Calculated properties

Formula, Space group, Method, Remark, Alloy formation enthalpy from the Cmcm parent compounds ZrSi and HfSi [meV/atom]
Hf5Zr3Si8, C2, r²SCAN, doubtful: it includes the strain energy of another functional's geometry, 1.462